First-principles data

tetragonal Au$_{2}$Cu$_{2}$Sn (#127)
functional: PET-OMat-S (machine-learned potential)
V/N: 17 Å³ per atom

monoclinic Ba$_{4}$TeI$_{4}$ (#12)
functional: GGA-PBEsol
V/N: 44 Å³ per atom

ScGa3Al3N7 (Cm)
functional: GGA-PBEsol
V/N: 11 Å³ per atom

orthorhombic Ru$_{2}$CuAl$_{3}$ (#51)
functional: r²SCAN
V/N: 13 Å³ per atom